{"formula": "trigonal Ga₃NAs₂", "sg": "P3m1, trigonal", "case": "+2.4% biaxial strain in the (10-10) plane, other dimensions held", "xc": "DFT (PBEsol)", "frequency of the lowest Γ-point optical mode (negative values denote imaginary frequencies) [1/cm]": 56.77}
{"formula": "rhombohedral InBNP", "sg": "R3m, rhombohedral", "xc": "DFT (PBEsol)", "arithmetic mean of the Voigt and Reuss shear moduli [GPa]": 75.89, "Young's modulus E in the Hill approximation [GPa]": 191.9, "elastic stiffness coefficient c11 [GPa]": 247.7, "elastic stiffness coefficient c12 [GPa]": 69.00, "elastic stiffness coefficient c13 [GPa]": 63.91, "elastic stiffness coefficient c33 [GPa]": 343.4}
{"formula": "rhombohedral YKS₂", "sg": "R3m, rhombohedral", "xc": "r2SCAN meta-GGA", "frequency of the lowest Γ-point optical mode (negative values denote imaginary frequencies) [1/cm]": 96.08, "lattice thermal conductivity at room temperature, averaged over x, y and z [W/mK]": 4.815, "phonon thermal conductivity κ_ph in the plane normal to c at room temperature [W/mK]": 6.034, "κ_L along the c axis at room temperature [W/mK]": 2.378, "orientation-averaged phonon thermal conductivity at room temperature for isotopically pure material [W/mK]": 4.852}
{"formula": "tetragonal Sn₂SrBaN₄", "sg": "I4̄, tetragonal", "case": "-1% uniaxial strain along [110]", "xc": "DFT (PBEsol)", "cell volume per atom [A^3/atom]": 17.4}
{"formula": "Sn3AsO4F3", "sg": "R3", "xc": "DFT (PBEsol)", "calculated lowest direct bandgap [eV]": 3.411}
{"formula": "cubic LuY₃O", "sg": "Pm3̄m, cubic", "xc": "r2SCAN meta-GGA", "a-axis length [Å]": 4.922, "density ρ [g/cm³]": 6.374, "average nearest-neighbor distance ⟨d_NN⟩ [Å]": 2.665, "average bond length from Lu to its 12 closest atoms [Å]": 3.480}
{"formula": "monoclinic PbSn₃Cl₈", "sg": "Cm, monoclinic", "xc": "DFT (PBEsol)", "heat of formation [eV atom⁻¹]": -1.09}
{"formula": "trigonal Hg₂Cd₄STe₅", "sg": "P3m1, trigonal", "case": "+2% biaxial strain in the (0001) plane", "xc": "r2SCAN meta-GGA", "a-axis length [Å]": 4.662, "unit-cell edge length c [Å]": 21.96, "density ρ [g/cm³]": 6.109, "average nearest-neighbor distance ⟨d_NN⟩ [Å]": 2.780, "distance from sulfur to the closest atom in its first coordination shell [Å]": 2.542, "distance from S to its farthest first-shell neighbor [Å]": 2.752}
{"formula": "tetragonal Al₂CaTe₄", "sg": "P4/nbm, tetragonal", "case": "-0.5% biaxial strain in the (001) plane", "xc": "DFT (PBEsol)", "calculated lowest direct bandgap [eV]": 1.261}
{"formula": "orthorhombic GaAgSTe", "sg": "I2₁2₁2₁, orthorhombic", "case": "on the lattice of AgInSTe", "xc": "rSCAN", "calculated lowest direct bandgap [eV]": 0.618}
{"formula": "rhombohedral Pb₂GeSi₂", "sg": "R3̄m, rhombohedral", "xc": "r2SCAN meta-GGA", "heat of formation [eV atom⁻¹]": 0.27}
{"formula": "monoclinic PdTe₂Se₃", "sg": "Pm, monoclinic", "xc": "HISS+SOC", "calculated E_gap [eV]": 0.00}
{"formula": "KInSi", "sg": "P-6m2", "xc": "PET-MAD-S 1.6 (machine-learned potential)", "cell volume per atom [A^3/atom]": 30.9}
{"formula": "tetragonal Ru₂CaSiP", "sg": "I4mm, tetragonal", "xc": "PET-OMat-S (machine-learned potential)", "arithmetic mean of the Voigt and Reuss shear moduli [GPa]": 75.55, "Young's modulus E in the Hill approximation [GPa]": 186.7, "elastic stiffness coefficient c11 [GPa]": 257.4, "elastic stiffness coefficient c12 [GPa]": 88.43, "elastic stiffness coefficient c13 [GPa]": 67.72, "elastic stiffness coefficient c33 [GPa]": 145.5}
{"formula": "rhombohedral MnNa₃H₆", "sg": "R3̄, rhombohedral", "case": "-1.2% biaxial strain in the (11-20) plane", "xc": "HSEsol", "remark": "without LO-TO splitting", "top zone-centre optical mode [1/cm]": 1812}
{"formula": "cubic KCsGeCl₆", "sg": "F4̄3m, cubic", "xc": "LDA+SOC", "heat of formation [eV atom⁻¹]": -1.61}